Computed values

1. bixbyite indium sesquioxide in Ia-3, N-Zn pair (N<sub>O</sub>–Zn<sub>In</sub>), charge +1, spin 1/2, on the In site with 6 O at a mean 2.19 Å, about C1 symmetry, nucleus: In with 5 O at 2.09 to 2.19 Å, 3.44 Å from the atom with the most spin: DD-PBE0 on HSE06 geometries (remark: the isotropic part lacks core polarization) indium-115 isotropic HFC constant -9.24 MHz, anisotropic ¹¹⁵In hyperfine interaction constant b (A∥ = a + 2b) 1.57 MHz